When orthorhombic Sb<sub>2</sub>Se<sub>3</sub> (Pnma, no. 62) is calculated with r2SCAN+rVV10, the theoretical minimum direct energy gap is 1.14 eV. In experiments on it, the smallest direct gap is 1.22 eV.

When tetragonal PdPt<sub>5</sub>Sn<sub>2</sub> (I4mm, no. 107) is calculated with r2SCAN, the D<sub>calc</sub> is 16.86 g/cm3, the formation energy ΔE<sub>cp</sub> relative to the most competing phases is 0 meV atom⁻¹, the energy of cohesion is 5.30 eV atom⁻¹ and the total density of states (TDOS) at E<sub>F</sub> is 0.26 per eV per atom.

We ran r2SCAN on trigonal Ag<sub>2</sub>O<sub>2</sub>Pt (P-3m1, no. 164) and found that its average volume per atom is 14.9 Å³ per atom.

We ran B3LYP-D3(BJ) energies with OrbMol vibrations in transition-state theory on SiH3(NMe2), 120 °C and found that its log₁₀(selectivity for oxide) is 8.58.

We ran r2SCAN on BaY2NiO5 (Immm) and found that its area-weighted mean surface energy from the Wulff construction is 1.16 J/m², its flatness of the minimum-surface-energy crystal shape is 1.01, its degree of sphericity of the equilibrium crystal habit is 0.93 and its ΔE<sub>f</sub> (5 nm particle) is -2.929 eV atom⁻¹.

We ran our DFT code (PBE-D3) on SiHMe2(NHiPr), 150 °C and found that its energy of reaction on the oxide is -0.64 eV and its log10 of the fractional coverage of the slower surface is -7.36.

We ran PBE on the (001) surface of RbRhPtPb2 (I-4m2) and found that its surface energy per unit area is 0.23 J/m².

When orthorhombic LaNb<sub>2</sub>O<sub>7</sub>Rb (Imma, no. 74) is calculated with r2SCAN, the area-weighted mean surface energy from the Wulff construction is 0.50 J/m², the Wulff area ratio A<sub>hkl</sub>/A<sub>total</sub> for the dominant form is 58 %, the flatness of the minimum-surface-energy crystal shape is 2.88, the elongation of the Wulff shape is 1.17, the degree of sphericity of the equilibrium crystal habit is 0.74 and the ΔE<sub>f</sub> (5 nm particle) is -3.019 eV atom⁻¹.

We ran r2SCAN on hexagonal AlGe<sub>3</sub>Hf<sub>5</sub> (P6<sub>3</sub>/mcm, no. 193) and found that its magnetic moment is 0.00 Bohr magnetons per atom.

When tetragonal O<sub>4</sub>TcTl (I4<sub>1</sub>/a, no. 88) is calculated with r2SCAN, the D<sub>calc</sub> is 5.66 g/cm3, the formation energy ΔE<sub>cp</sub> relative to the most competing phases is -123 meV atom⁻¹ and the energy of cohesion is 4.75 eV atom⁻¹.

We ran HSE06 on orthorhombic Cs<sub>2</sub>HfO<sub>3</sub> (Cmcm, no. 63) and found that its average volume per atom is 21.7 Å³ per atom.

We ran r2SCAN on the (110) surface of cubic Ca<sub>2</sub>PdTl (Fm-3m, no. 225) and found that its surface energy per unit area is 0.67 J/m².

We ran ΔSCF with PBEsol on Ce-doped {Y<sub>9</sub>Ca<sub>3</sub>}[Hf<sub>4</sub>Mg<sub>4</sub>](Al<sub>9</sub>Si<sub>3</sub>)O<sub>48</sub> and found that its emission energy is 2.423 eV.

When BaLaAl6 (Pmma) is calculated with r2SCAN, the D<sub>calc</sub> is 3.76 g/cm3, the formation energy ΔE<sub>cp</sub> relative to the most competing phases is 34 meV atom⁻¹, the energy of cohesion is 3.80 eV atom⁻¹ and the total density of states (TDOS) at E<sub>F</sub> is 0.37 per eV per atom.

When monoclinic BiBr<sub>2</sub>O<sub>2</sub>Y (P2<sub>1</sub>/m, no. 11) is calculated with r2SCAN+rVV10, the self-trapped hole level depth is 1.47 eV and the self-trapping energy E<sub>ST</sub> of a hole is 0.23 eV.

When CaTaSbO6 (P312) is calculated with r2SCAN, the magnetic moment is 0.00 Bohr magnetons per atom.

When Ru(0001) with a surface layer of Pd<sub>3</sub>Ag (T = 120 °C, strain = −1.5%) is calculated with RPBE harmonic vibrations, the ν(C–O) of atop CO is 2044 cm⁻¹.

When hexagonal CuHf<sub>5</sub>Sn<sub>3</sub> (P6<sub>3</sub>/mcm, no. 193) is calculated with r2SCAN, the formation enthalpy is -0.42 eV atom⁻¹.

We ran r2SCAN+rVV10 on triclinic Nb<sub>2</sub>Sn<sub>5</sub> (P-1, no. 2) and found that its formation enthalpy is -0.09 eV atom⁻¹.

When the HO–Si(O)–CH<sub>2</sub>–Si–NH<sub>2</sub> dimer under +1% strain is calculated with VASP (PBE, half hole), the N(1s) core-electron binding energy shift is -0.50 eV and the Si 2p chemical shift for the right-hand atom is 0.76 eV.

We ran r2SCAN+D4 on the (001) surface of tetragonal ClSbTh (P4/nmm, no. 129) (another termination) and found that its electron work function is 5.15 eV.

When the 4H polytype of SiC containing 10^19.25 Al dopant atoms/cm³ after growth at 2200 °C with anion share 0.8 is calculated with VASP (PBEsol), the common logarithm of the number of holes per cubic centimeter is 18.49, the acceptor ionization energy is 0.160 eV, the base-10 logarithm of the equilibrium solubility in cm⁻³ is 20.68 and the dopant chemical potential relative to saturation is -1.16 eV.

We ran our DFT code (PBEsol) on Si: silicon with 3 Si added, in charge state +2, structure 4171a9 and found that its energy relative to the initial configuration is -0.75 eV.

When Ir3Zn (R-3m) is calculated with r2SCAN, the average volume per atom is 14.0 Å³ per atom.